{"compound": "monoclinic ZrO2", "space_group": "P21/c", "system": "Pt on Zr's site, in its lowest form at each charge", "method": "HSE06 hybrid DFT", "remark": "the supercell may bias an open shell's anisotropy; not checked against measurements", "slope of the formation energy with tensile biaxial strain in the (001) plane (charge +1, Fermi level at the valence band top) [meV/%]": 147, "slope of the formation energy with tensile strain under uniaxial stress along [100] (charge +1, Fermi level at the valence band top) [meV/%]": 21}
{"compound": "monoclinic hafnium(IV) oxide", "system": "titanium-fluorine pair (Ti_{Hf}–F_{i}), most stable configuration of each charge state", "method": "HSE06 hybrid DFT", "remark": "the supercell may bias an open shell's anisotropy; not checked against measurements", "slope of the formation energy with tensile biaxial strain in the (001) plane (charge -2, Fermi level at the valence band top) [meV/%]": -24, "slope of the formation energy with tensile strain under uniaxial stress along [100] (charge -2, Fermi level at the valence band top) [meV/%]": -29}
{"compound": "alpha-quartz silicon(IV) oxide", "system": "boron-carbon pair (B_{Si}–C_{O}), most stable configuration of each charge state", "method": "r2SCAN meta-GGA", "remark": "the supercell may bias an open shell's anisotropy; not checked against measurements", "slope of the formation energy with tensile biaxial strain in the (001) plane (charge 0) [meV/%]": 132, "slope of the formation energy with tensile strain under uniaxial stress along [100] (charge 0, minimum over orientations) [meV/%]": 22, "slope of the formation energy with tensile strain under uniaxial stress along [100] (charge 0, maximum over orientations) [meV/%]": 120}
{"compound": "α-aluminum(III) oxide", "system": "zirconium at the aluminum position (Zr_{Al}), most stable configuration of each charge state", "method": "DD-r2SCAN", "remark": "the supercell may bias an open shell's anisotropy; not checked against measurements", "slope of the formation energy with tensile biaxial strain in the (001) plane (charge 0) [meV/%]": -382, "slope of the formation energy with tensile strain under uniaxial stress along [100] (charge 0, minimum over orientations) [meV/%]": -143, "slope of the formation energy with tensile strain under uniaxial stress along [100] (charge 0, maximum over orientations) [meV/%]": -126}
{"compound": "rutile germanium(IV) oxide", "system": "silver at the germanium position (Ag_{Ge}), most stable configuration of each charge state", "method": "r2SCAN meta-GGA", "remark": "the supercell may bias an open shell's anisotropy; not checked against measurements", "slope of the formation energy with tensile biaxial strain in the (001) plane (charge -1, Fermi level at the valence band top) [meV/%]": -155, "slope of the formation energy with tensile strain under uniaxial stress along [100] (charge -1, Fermi level at the valence band top) [meV/%]": -41}
{"compound": "sinoite (disilicon dinitride oxide)", "system": "manganese at the silicon position (Mn_{Si}), most stable configuration of each charge state", "method": "r2SCAN meta-GGA", "remark": "the supercell may bias an open shell's anisotropy; not checked against measurements", "slope of the formation energy with tensile biaxial strain in the (001) plane (charge -1, Fermi level at the valence band top) [meV/%]": -180, "slope of the formation energy with tensile strain under uniaxial stress along [100] (charge -1, Fermi level at the valence band top) [meV/%]": -81}
{"compound": "cubic diindium trioxide", "system": "rhenium at the indium position (Re_{In}), most stable configuration of each charge state", "method": "r2SCAN meta-GGA", "remark": "the supercell may bias an open shell's anisotropy; not checked against measurements", "slope of the formation energy with tensile biaxial strain in the (001) plane (charge +2, Fermi level at the valence band top, minimum over orientations) [meV/%]": 18, "slope of the formation energy with tensile biaxial strain in the (001) plane (charge +2, Fermi level at the valence band top, maximum over orientations) [meV/%]": 34, "slope of the formation energy with tensile strain under uniaxial stress along [110] (charge +2, Fermi level at the valence band top, minimum over orientations) [meV/%]": 5, "slope of the formation energy with tensile strain under uniaxial stress along [110] (charge +2, Fermi level at the valence band top, maximum over orientations) [meV/%]": 11}
{"compound": "β-trisilicon tetranitride", "space_group": "P63/m, No. 176", "system": "titanium interstitial defect (Ti_{i}), most stable configuration of each charge state", "method": "DD-r2SCAN", "remark": "the supercell may bias an open shell's anisotropy; not checked against measurements", "slope of the formation energy with tensile biaxial strain in the (001) plane (charge +2, Fermi level at the valence band top) [meV/%]": -129, "slope of the formation energy with tensile strain under uniaxial stress along [100] (charge +2, Fermi level at the valence band top) [meV/%]": -37}
{"compound": "rhombohedral lanthanum aluminium oxide", "space_group": "R-3c, No. 167", "system": "vacancy-vacancy pair (V_{La}–V_{O}), most stable configuration of each charge state", "method": "HSEsol", "remark": "rough, as the host's stress is far from linear; the supercell may bias an open shell's anisotropy; not checked against measurements", "slope of the formation energy with tensile biaxial strain in the (001) plane (charge 0) [meV/%]": 38, "slope of the formation energy with tensile strain under uniaxial stress along [100] (charge 0, minimum over orientations) [meV/%]": -18, "slope of the formation energy with tensile strain under uniaxial stress along [100] (charge 0, maximum over orientations) [meV/%]": 54}
{"compound": "rock-salt magnesium monoxide", "system": "carbon at the oxygen position (C_{O}), most stable configuration of each charge state", "method": "DD-r2SCAN", "remark": "the supercell may bias an open shell's anisotropy; not checked against measurements", "slope of the formation energy with tensile biaxial strain in the (001) plane (charge -1, Fermi level at the valence band top) [meV/%]": -152, "slope of the formation energy with tensile strain under uniaxial stress along [110] (charge -1, Fermi level at the valence band top, minimum over orientations) [meV/%]": -94, "slope of the formation energy with tensile strain under uniaxial stress along [110] (charge -1, Fermi level at the valence band top, maximum over orientations) [meV/%]": -49}
{"compound": "indium gallium zinc oxide", "space_group": "P2/m, No. 10", "system": "lithium-tin pair (Li_{Zn}–Sn_{In}), cation-ordered cell, minimum-energy defect configuration for every charge state", "method": "DD-r2SCAN", "remark": "the pair may not be bound; the supercell may bias an open shell's anisotropy; not checked against measurements", "slope of the formation energy with tensile biaxial strain in the (001) plane (charge +2, Fermi level at the valence band top) [meV/%]": 163, "slope of the formation energy with tensile strain under uniaxial stress along [100] (charge +2, Fermi level at the valence band top) [meV/%]": 28}
{"compound": "cubic Sc2O3", "space_group": "Ia-3", "system": "vacancy of O, in its lowest form at each charge", "method": "r2SCAN meta-GGA", "remark": "the supercell may bias an open shell's anisotropy; not checked against measurements", "slope of the formation energy with tensile biaxial strain in the (001) plane (charge +1, Fermi level at the valence band top, minimum over orientations) [meV/%]": -12, "slope of the formation energy with tensile biaxial strain in the (001) plane (charge +1, Fermi level at the valence band top, maximum over orientations) [meV/%]": -7, "slope of the formation energy with tensile strain under uniaxial stress along [110] (charge +1, Fermi level at the valence band top, minimum over orientations) [meV/%]": -21, "slope of the formation energy with tensile strain under uniaxial stress along [110] (charge +1, Fermi level at the valence band top, maximum over orientations) [meV/%]": 13}